Compound, Symmetry, Theory, Result
TbCoSi, "Pnma, No. 62", r2SCAN, density 8.16 g/cm³; energy above competing phases 50 meV/atom; states at Fermi level 0.58 per eV per atom
HfMnB3, "Cmcm, No. 63", r2SCAN, density 9.33 g/cm³; cohesive energy 6.38 eV/atom; states at Fermi level 0.154 per eV per atom
Ba4Zn, "I4/mmm, No. 139", r2SCAN+rVV10, density 4.02 g/cm³; energy above competing phases 8 meV/atom; cohesive energy 2.20 eV/atom; states at Fermi level 0.99 per eV per atom
Zr3AsTe3, P21/m, r2SCAN+rVV10, density 6.69 g/cm³; energy above competing phases 16 meV/atom; cohesive energy 5.22 eV/atom; states at Fermi level 0.46 per eV per atom
UNi, I213, r2SCAN, density 15.42 g/cm³; energy above competing phases 45 meV/atom; cohesive energy 5.31 eV/atom; states at Fermi level 0.91 per eV per atom
La7ScTa8O8N16, "P1, No. 1", HSE06, density 8.92 g/cm³; energy above competing phases 81 meV/atom
MnFeGa2, "I4/mmm, No. 139", r2SCAN, density 7.73 g/cm³; energy above competing phases 9 meV/atom; cohesive energy 3.57 eV/atom; states at Fermi level 0.51 per eV per atom
Pd5SnSi, "P4/mmm, No. 123", r2SCAN, density 10.27 g/cm³; energy above competing phases -21 meV/atom; cohesive energy 4.66 eV/atom; states at Fermi level 0.15 per eV per atom